Calculated properties

According to BLYP, SrSi₄O₉ [#5] (remark: doubtful: it includes the strain energy of another functional's geometry) has an energy of formation of -2.9 eV/atom.
According to GGA-PBEsol, SbSO [I4/mmm] has an energy of formation of -0.8 eV/atom.
At the GGA-PBEsol level, BiMnF₆ [#148] (remark: doubtful: it relaxed to a cell whose proportions differ from the given one's by over 8%) shows an energy of formation of -2.4 eV/atom.
At the LDA level, TaPt₂S₂Se₄ [#156] (remark: doubtful: it includes the strain energy of another functional's geometry) shows an energy of formation of -0.6 eV/atom.